Calculated properties

r²SCAN+rVV10 gives atomic Cl adsorbed on Si(100)-(2×1), with one H on each dimer atom (coverage 0.85 per nm²) (remark: a bond of the surface opens) a shortest bond from adsorbate Cl to surface Si of 2.08 Å.